Computed values

According to r²SCAN+D3(BJ)-ATM, Zn incorporated on the Al sublattice (next to 9 Al and 2 Ru) in orthorhombic Ru-Cu-Al compound RuCuAl12 (Amm2) (1 in 48) (remark: doubtful: it includes the strain energy of another functional's geometry) has a substitutional energy of 0.24 eV.
According to DFT (PBE), Se incorporated on the B sublattice in hexagonal ReB2 (P63/mmc) (1 in 16) has a substitutional energy of 5.15 eV.
According to r2SCAN meta-GGA, Ta incorporated on the Hf sublattice in tetragonal ordered Hf0.5Zr0.5O2 (I-4m2) (1 in 5) (remark: doubtful: it includes the strain energy of another functional's geometry) has a substitutional energy of 3.57 eV.
At the PET-OMat-S (machine-learned potential) level, Mn incorporated on the Ag sublattice in tetragonal lithium silver gallium telluride (LiAgGa2Te4) (I-4) (1 in 4) shows a substitutional energy of 0.49 eV.
According to DFT (PBEsol), As incorporated on the Si sublattice (site 1 of 4) in monoclinic titanium platinum silicide (TiPt3Si4) (Pm) (1 in 16) (remark: doubtful: it includes the strain energy of another functional's geometry) has a substitutional energy of 0.56 eV.
According to DFT-LDA, Sn substituting for Ga in In3GaP4 (Amm2) (under -0.75% of biaxial strain in the (001) plane, 1 in 4) (remark: doubtful: it includes the strain energy of another functional's geometry) has a substitutional energy of 1.28 eV.
At the DFT-LDA level, Al incorporated on the Sn sublattice in cubic Nb-Co-Sn-Pb compound Nb4Co4Sn3Pb (P-43m) (1 in 6) (remark: doubtful: it includes the strain energy of another functional's geometry) shows a substitutional energy of 0.68 eV.
At the DFT (PBEsol) level, Bi substituting for Pb in Ca2Au2Pb (P4/mbm) (1 in 6) shows a substitutional energy of -0.38 eV.
At the optB88-vdW level, Sr incorporated on the Ba sublattice in monoclinic barium tin sulfide (BaSnS2) (P21/c) (1 in 8) shows a substitutional energy of 0.07 eV.
According to PET-OMat-S (machine-learned potential), W substituting for V in Ti3V2Ge3 (P63/mcm) (1 in 8) has a substitutional energy of 0.79 eV.
At the r²SCAN+D3(BJ) level, Cr incorporated on the W sublattice (site 3 of 4) in orthorhombic ordered WS1.5Se0.5 (Pmm2) (1 in 8) shows a substitutional energy of 1.02 eV.
At the DFT (PBEsol) level, Zn incorporated on the Mg sublattice (next to 10 Mg and 2 Pb) in hexagonal Mg-Pb compound Mg5Pb (P-62m) (1 in 30) shows a substitutional energy of 0.16 eV.
According to optB88-vdW, Bi substituting for Sn in Hf2SnTe6 (P-3m1) (1 in 4) (remark: doubtful: it includes the strain energy of another functional's geometry) has a substitutional energy of 0.32 eV.
According to r2SCAN meta-GGA, Ge substituting for N in nitratine (NaNO3) (R-3c) (1 in 6) has a substitutional energy of -0.28 eV.
At the DFT (PBE) level, I incorporated on the Te sublattice in hexagonal WSeTe (P63mc) (1 in 8) (remark: doubtful: it includes the strain energy of another functional's geometry) shows a substitutional energy of 1.39 eV.
According to DFT-LDA, Zn incorporated on the Ga sublattice in orthorhombic gallium nitride (GaN) (Cmc21) (under -1.2% of biaxial strain in the (11-20) plane, 1 in 16) (remark: doubtful: it includes the strain energy of another functional's geometry) has a substitutional energy of 2.39 eV.